Computed values

| Compound | Space group | System | Theory | Remark | Result |
|---|---|---|---|---|---|
| HfWTi2O8 | Pmmm | - | PET-OMat-S (machine-learned potential) | without LO-TO splitting | highest zone-center phonon frequency 794 cm⁻¹ |
| CsPbFBr2 | #123 | -1.5% uniaxial strain parallel to [110] | rev-vdW-DF2 | - | hole mass (harmonic mean over directions) 0.220 m_e; energy relative to the unstrained cell 0.418 meV/atom; uniaxial stress, positive in tension -0.246 GPa |
| Mo6PtAl | #115 | +3% uniaxial strain parallel to [100] | GGA-PBEsol | - | volume 15.3 Å³ per atom |
| Al3AsSb2 | #156 | ε_biax = -3% in the (10-10) plane, all other strains zero | revTPSS | - | hole mass (harmonic mean over directions) 0.229 m_e; energy relative to the unstrained cell 23.24 meV/atom; mean in-plane stress, positive in tension -4.795 GPa |